DFT results

HSEsol+SOC run on Rb3OI (P63/mmc), (11-20) surface, 15.4 Å film finished: calculated direct band gap = 1.704 eV
GW (G0W0@r²SCAN) run on trirutile ZnTa2O6(100) slab, 7.1 Å thick film finished: calculated direct band gap = 5.984 eV; vs measured: bulk ZnTa2O6 (Pbcn): band gap 4.36 eV